DFT results

Compound, Symmetry, Functional, Remark, ΔE_mix vs. P312 KNaTeBr6 and P312 KNaTeCl6 [meV per atom]
KNaTeBr2Cl4, #5, DFT (LDA), doubtful: it includes the strain energy of another functional's geometry, -1.475